With r²SCAN, we obtain for trigonal AmTiSbO6 (No. 149) a Sb 5s orbital occupancy per atom of 0.7, a mean energy of the filled antimony 5s states measured from the valence band edge of -9.25 eV, a Sb 5p orbital occupancy per atom of 1.0, a mean energy of the filled antimony 5p states measured from the valence band edge of -6.26 eV, an O 2p orbital occupancy per atom of 4.9 and a mean energy of the filled oxygen 2p states measured from the valence band edge of -3.98 eV.
Calculations on monoclinic Sr2SiS8O28 (No. 14) with r²SCAN yield a Si 3p orbital occupancy per atom of 1.0, a mean energy of the filled silicon 3p states measured from the valence band edge of -8.64 eV, a S 3p orbital occupancy per atom of 1.3, a mean energy of the filled sulfur 3p states measured from the valence band edge of -6.63 eV, an O 2p orbital occupancy per atom of 4.8 and a mean energy of the filled oxygen 2p states measured from the valence band edge of -3.33 eV.